Simulation summary

Formula	Space group	System	Method	Remark	Result	experimental value
HgPbBi2	P3m1	-	LDA (VWN)	-	average DOS within approximately ±0.2 eV of the Fermi level 0.341 states/eV per atom	-
Ag-Cu-Al compound AgCuAl	P3m1	at 3 GPa	DFT-LDA	-	average DOS within approximately ±0.2 eV of the Fermi level 0.292 states/eV per atom; mean Fermi speed 9.259 10⁵ m/s	-
hafnium zirconium titanium nitride (HfZrTiN3)	Imm2	-	GGA-PBE	-	average DOS within approximately ±0.2 eV of the Fermi level 0.381 states/eV per atom	-
bcc Ta	-	-	rSCAN	-	average DOS within approximately ±0.2 eV of the Fermi level 1.261 states/eV per atom; mean Fermi speed 6.178 10⁵ m/s; modulus of rigidity (Hill average) 63.21 GPa; Hill-averaged Young's modulus 171.8 GPa; C11 271.1 GPa; C12 168.5 GPa	shear modulus 70 GPa, Young's modulus 186 GPa (bulk), C11 266.8 GPa (bcc, single crystal, 300 K), C12 156 GPa (bcc)
Fe-Co-Pt compound Fe4Co3Pt	Cmmm	+2% axial strain along [010] at fixed cross-section	GGA-PBE	-	average DOS within approximately ±0.2 eV of the Fermi level 1.001 states/eV per atom; spin polarization P close to the Fermi level -69.75 %; largest atomic spin magnetic moment 2.841 μ_B; σ_uniaxial (tensile > 0) 4.262 GPa	-
Mn-Fe compound MnFe	P4/mmm	-	BLYP	doubtful: the run may have ended in a false, metastable or unconverged electronic or spin state	average DOS within approximately ±0.2 eV of the Fermi level 1.510 states/eV per atom; mean Fermi speed 3.270 10⁵ m/s	-
LiPd2FeO4	C2/m	-	GGA-PBE	-	average DOS within approximately ±0.2 eV of the Fermi level 0.490 states/eV per atom; spin polarization P close to the Fermi level -26.47 %; largest atomic spin magnetic moment 1.957 μ_B	-
chromium tin fluoride (CrSnF6)	R-3	-	GGA-PBEsol	-	average DOS within approximately ±0.2 eV of the Fermi level 0.255 states/eV per atom; spin polarization P close to the Fermi level -7.27 %	-
gold selenide (AuSe)	P63mc	-	r²SCAN+rVV10	-	average DOS within approximately ±0.2 eV of the Fermi level 0.696 states/eV per atom	-
Li-Cu compound LiCu3	I4/mmm	-	GGA-PBEsol	-	average DOS within approximately ±0.2 eV of the Fermi level 0.313 states/eV per atom; mean Fermi speed 8.734 10⁵ m/s	-
Mn-Ag-Al compound MnAgAl2	P4/mmm	in the unit cell of MnNiAl2	DFT-LDA	-	average DOS within approximately ±0.2 eV of the Fermi level 0.494 states/eV per atom; mean Fermi speed 3.999 10⁵ m/s; spin polarization P close to the Fermi level -41.84 %; largest atomic spin magnetic moment 1.157 μ_B	-
Ru-Co compound Ru3Co2	P-3m1	-	DFT-LDA	-	average DOS within approximately ±0.2 eV of the Fermi level 1.583 states/eV per atom; spin polarization P close to the Fermi level -22.18 %; largest atomic spin magnetic moment 0.646 μ_B	-
SnCdSSe	-	two-dimensional structure, in the unit cell of SnGeSSe	GGA-PBE	-	average DOS within approximately ±0.2 eV of the Fermi level 0.113 states/eV per atom	-
Sn2GeGa5	P3m1	-	MS2	-	average DOS within approximately ±0.2 eV of the Fermi level 0.425 states/eV per atom	-
calcium lead tin antimonide (Ca2Pb3SnSb2)	P-4m2	shear strain of +2.25% between the [110] and [001] directions	DFT-LDA	-	average DOS within approximately ±0.2 eV of the Fermi level 0.554 states/eV per atom	-
L11 PtCu	R-3m	-	PW91	doubtful	average DOS within approximately ±0.2 eV of the Fermi level 0.421 states/eV per atom	-
cadmium lead phosphide (Cd2PbP2)	P-4m2	in the unit cell of Mg2PbP2	GGA-PBE	-	average DOS within approximately ±0.2 eV of the Fermi level 0.446 states/eV per atom	-
zinc aluminum oxide (ZnAl2O4)	I4/mmm	-	AM05	-	average DOS within approximately ±0.2 eV of the Fermi level 0.094 states/eV per atom	-
HfSe2	P-3m1	on the lattice of HfS2	PBE+D3(BJ)	-	average DOS within approximately ±0.2 eV of the Fermi level 0.117 states/eV per atom; modulus of rigidity (Hill average) 44.29 GPa; Hill-averaged Young's modulus 109.6 GPa; C11 145.7 GPa; C12 34.74 GPa; C13 34.83 GPa	-
Ru-Ni-Cu compound RuNi2Cu	R3m	-	WC	-	average DOS within approximately ±0.2 eV of the Fermi level 1.289 states/eV per atom; mean Fermi speed 2.575 10⁵ m/s; spin polarization P close to the Fermi level -16.46 %; largest atomic spin magnetic moment 0.360 μ_B	-
Sn2C3	R3m	-	DFT-LDA	-	average DOS within approximately ±0.2 eV of the Fermi level 0.161 states/eV per atom	-
strontium zirconium niobium oxide (Sr2ZrNbO6)	P4/mmm	at 2 GPa	DFT-LDA	-	average DOS within approximately ±0.2 eV of the Fermi level 0.197 states/eV per atom	-
iron cobalt arsenide (FeCoAs2)	Pmn21	+2.4% equibiaxial strain in (001), other strain components zero	GGA-PBE	doubtful	average DOS within approximately ±0.2 eV of the Fermi level 0.398 states/eV per atom	-
cubic perovskite SrNbO3	Pm-3m	-	TPSS	-	average DOS within approximately ±0.2 eV of the Fermi level 0.234 states/eV per atom	-
Al-Nb-Co compound AlNbCo6	P4/mmm	-	GGA-PBEsol	-	average DOS within approximately ±0.2 eV of the Fermi level 1.217 states/eV per atom; spin polarization P close to the Fermi level -27.45 %; largest atomic spin magnetic moment 0.795 μ_B	-
hafnium nickel germanide (HfNiGe2)	Pmn21	-	LAK	-	average DOS within approximately ±0.2 eV of the Fermi level 0.357 states/eV per atom	-
SnWTe4	P2/m	-	r²SCAN	-	average DOS within approximately ±0.2 eV of the Fermi level 0.490 states/eV per atom	-
Al-Ru compound Al2Ru	P-3m1	-	GGA-PBEsol	-	average DOS within approximately ±0.2 eV of the Fermi level 0.588 states/eV per atom; mean Fermi speed 5.215 10⁵ m/s	-
calcium aluminum silicide (CaAl2Si2)	P-3m1	-	TPSS	-	average DOS within approximately ±0.2 eV of the Fermi level 0.133 states/eV per atom	-
Ti4ZnSnC2	P-6m2	-	GGA-PBE	-	average DOS within approximately ±0.2 eV of the Fermi level 0.463 states/eV per atom	-
ZnGeN2	P-6m2	in the unit cell of ZnSiN2	PBE+D3(BJ)	-	average DOS within approximately ±0.2 eV of the Fermi level 0.284 states/eV per atom; mean Fermi speed 4.137 10⁵ m/s	-
tin silicide (Sn3Si7)	I-4m2	+0.75% uniaxial strain parallel to [001]	optB88-vdW	-	average DOS within approximately ±0.2 eV of the Fermi level 0.125 states/eV per atom	-